Computed values

| Compound | Space group | lab value | Theory | Remark | Computed Eg [eV] |
|---|---|---|---|---|---|
| RaCa2O3 | P-3m1 | - | HSE06 | - | 3.7 |
| Bi3SbTe6 | #166 | - | HSE06 | - | 0.7 |
| Ga2SiSe | Pna21 | - | HSE06 | - | 1.5 |
| magnesium niobium vanadium oxide Mg16Nb31VO96 | #1 | - | r2SCAN | - | 3.0 |
| holmium copper germanide Ho3Cu4Ge4 | #71 | - | r2SCAN | 4f levels left out | 0.0 |
| InTe2 | Pnnm | - | HSE06 | - | 0.1 |
| barium titanium oxide Ba7Ti6O19 | #12 | - | HSE06 | - | 3.7 |
| Cu24Ta8Se31S | #160 | - | r²SCANh | - | 2.4 |
| CuGePS | #29 | - | r2SCAN | - | 0.6 |
| Ga4SnSb2Te | #121 | - | HSE06 | - | 0.8 |
| copper mercury gallium telluride CuHgGaTe3 | #8 | - | r²SCAN+rVV10 | - | 0.0 |
| magnesium zinc tin oxide MgZnSnO4 | #91 | - | HSE06 | - | 4.0 |
| B4 zinc(II) oxide | - | band gap 3.2 eV (300 K) | HSE06 | - | 2.5 |
| LiMnP3O9 | #188 | - | r²SCAN+U | - | 4.7 |
| Sc-Pd-Cu compound Sc2PdCu | #123 | - | r2SCAN | - | 0.0 |
| rubidium tetraperoxomolybdate(VI) | #14 | - | HSE06 | - | 3.3 |